A 2D slab of BiSbS₃ (C2/m, monoclinic) (2 layers thick) was studied in PBE+D3, where its IP equals 5.62 eV.

The (11-20) surface of SrZn2N2 (P-3m1) (5.4 Å film) was studied in DFT-LDA, where its IP equals 3.69 eV.

A 2D slab of SnGeSb₄Te₈ (P2/m, monoclinic) (2 layers thick) was studied in optB86b-vdW, where its IP equals 4.79 eV.

a ScCu₂InO₄(010) slab (C2/m, monoclinic) (6.4 Å slab) was studied in DFT-LDA, where its IP equals 4.91 eV.

A 2D slab of GeBi₂Te₄ (R-3m, rhombohedral) (2 layers thick) was studied in r2SCAN+rVV10, where its IP equals 5.01 eV.

Within GGA-PBE, a CdSnSb₂(11-20) slab (R3m, rhombohedral) (9.4 Å slab) is found to have an IP of 4.54 eV.

Within DFT-LDA, a Ga₂NAs(11-20) slab (P3m1, trigonal) (5.4 Å slab) is found to have an IP of 5.24 eV.

A 2D slab of 3R-zirconium dichloride (1-layer slab) was studied in PBE+D3(BJ), where its IP equals 3.99 eV.

Within GGA-PBEsol, a perovskite barium zirconium sulfide(100) slab (10.6 Å slab) is found to have an IP of 5.84 eV.

Within GGA-PBEsol, a CuPt-ordered GaAlAs₂(11-20) slab (8.0 Å slab) is found to have an IP of 5.21 eV.

Within PBE+D3(BJ), a 2D slab of Sb₂SSeTe (R3m, rhombohedral) (2 layers thick) (remark: doubtful) is found to have an IP of 4.98 eV.

Within LAK, a (110)-cut slab of YScInN₃ (~10 Å thick) is found to have an IP of 3.93 eV.

a rhombohedral aluminum carbide(11-20) slab (8.4 Å slab) was studied in GGA-PBEsol, where its IP equals 4.81 eV.

a GeSiO₄(110) slab (C222₁, orthorhombic) (15.0 Å slab) was studied in PBE0@PBE, where its IP equals 10.00 eV.

Within r²SCAN, a (11-20)-cut slab of ScAlN₂ (~9 Å thick ({110} of the parent cubic lattice), outermost Al replaced by B) is found to have an IP of 3.78 eV.

a thortveitite-type magnesium pyroarsenate(110) slab (10.2 Å slab) was studied in GGA-PBEsol, where its IP equals 7.66 eV.